TiRh2Pd (P4/mmm, no. 123) / r²SCAN / volume: 14.2 Å³ per atom
CoSb(PO4)2 (P-1, no. 2) / r2SCAN+U / volume: 12.4 Å³ per atom